Simulation summary

monoclinic HfO2 (space group P21/c), La on Hf's site next to Ta on Hf's site, charge -1, spin 1/2, about C1 symmetry, nucleus: Ta with 7 O at 1.98 to 2.25 Å, part of the defect and with the most spin; hybrid DFT (HSE06) (remark: transition-metal guests' couplings missed their lab check; the orbital term is left out, and may be large; the isotropic part lacks core polarization; in a test radical the isotropic part was over 25% off the all-electron value); axial component b of the ¹⁸¹Ta hyperfine tensor (A∥ = A$_{iso}$ + 2b) -70.7 MHz